First-principles data

With r2SCAN on r2SCAN+rVV10 geometries, we obtain for a Pbcn HfO$_2$ (011) slab in vacuum (8 cation layers) (indices for (a, b, c) = (4.9, 5.7, 5.2) Å, 2 H$_2$O(ads) per 38 Å² on each side) (remark: not checked against measurements) an E − E$_{ref}$ (ref.: bulk monoclinic P21/c with isolated H$_2$O at 0 K) of 205.6 meV per cation and an energy of the uncleaved crystal above the bulk monoclinic phase (space group P21/c) of 92.7 meV per cation.